First-principles data

* Mg5Cu3 [Cmmm]: BEEF-vdW (remark: doubtful: it includes the strain energy of another functional's geometry) enthalpy of formation 0.0 eV atom⁻¹